Simulation summary

* WMoO6 (space group P21): GGA-PBE (remark: doubtful) mean electron effective mass 0.44 m_e
* LaLuAl2O6 (space group Fm-3m): GGA-PBE mean electron effective mass 0.49 m_e
* Li2TaNbO6 (lithium tantalum niobium oxide) (space group #146), under an applied pressure of 4 GPa: WC (remark: doubtful) mean electron effective mass 1.34 m_e
* MgSiO3 (space group #12): r2SCAN+D3(BJ) mean electron effective mass 0.43 m_e
* AgHgAsS3 (space group Cc), -4.5% biaxial strain in the (001) plane, other dimensions held: LAK mean electron effective mass 0.79 m_e
* Sr2LaNbO6 (strontium lanthanum niobium oxide) (space group #25), (001) biaxial strain, ε = +3%: LDA mean electron effective mass 0.54 m_e
* Hf2ZrS3Se3, nanosheet, uniaxial strain εxx = +1%, x ∥ shortest lattice vector: GGA-PBEsol (remark: doubtful) mean electron effective mass 0.38 m_e
* Al5InN6 (aluminum indium nitride) (space group #123): LDA mean electron effective mass 0.41 m_e
* YHF2 (space group #123): r²SCAN mean electron effective mass 1.89 m_e
* Sn3SiO8 (space group #148): GGA-PBEsol mean electron effective mass 0.15 m_e
* AlB3N4 (space group #115), (110) biaxial strain, ε = +1.5%: SCAN mean electron effective mass 0.46 m_e
* Pb2SnTiO6 (space group Fm-3m): GGA-PBEsol mean electron effective mass 0.28 m_e
* ScYAlN3 (space group I4mm): GGA-PBEsol (remark: doubtful: the gap is so narrow that the bands may be inverted) mean electron effective mass 0.18 m_e
* AgAlSSe (space group Cc), -0.75% biaxial strain in the (010) plane: GGA-PBE mean electron effective mass 0.17 m_e
* LiMn2N2F2 (space group #8), (001) biaxial strain, ε = +0.5%: PBE+U (remark: not the ground state; doubtful) mean electron effective mass 0.94 m_e
* Na2BiSbO6 (space group #146), (0001) biaxial strain, ε = -0.5%: SCAN mean electron effective mass 0.45 m_e
* tetragonal Ruddlesden-Popper Sr3Hf2O7 (space group #139), +1.6% biaxial strain parallel to (001), zero out-of-plane strain: r²SCAN mean electron effective mass 0.53 m_e
* Sc3In2N5 (scandium indium nitride) (space group #166): GGA-PBEsol mean electron effective mass 0.60 m_e
* PbSnO2 (lead tin oxide) (space group #36): rVV10 mean electron effective mass 0.28 m_e
* In2Ga3P2As3 (space group #44), under an applied pressure of 2 GPa: r²SCAN mean electron effective mass 0.08 m_e
* In2Ga2P3As (space group Pmm2), +2% uniaxial strain along [100], other dimensions held: GGA-PBEsol mean electron effective mass 0.05 m_e
* Ge2Sn3O10 (space group #65): GGA-PBE mean electron effective mass 0.17 m_e
* Ca2OCl2 (space group #65): GGA-PBEsol mean electron effective mass 0.87 m_e
* BaCd2P2 (barium cadmium phosphide) (space group #164): LDA mean electron effective mass 0.14 m_e